{"compound": "CaAl2O7B2", "space_group": "R32", "method": "HSE06", "calculated energy band gap [eV]": 6.51}
{"compound": "MgPtAl3", "space_group": "P21/m", "method": "r²SCAN", "44 component of the elastic stiffness tensor in Voigt notation [GPa]": 59.1, "55 component of the elastic stiffness tensor in Voigt notation [GPa]": 40.4, "66 component of the elastic stiffness tensor in Voigt notation [GPa]": 50.2, "15 component of the elastic stiffness tensor in Voigt notation [GPa]": -3.9, "25 component of the elastic stiffness tensor in Voigt notation [GPa]": -8.2, "35 component of the elastic stiffness tensor in Voigt notation [GPa]": 18.8}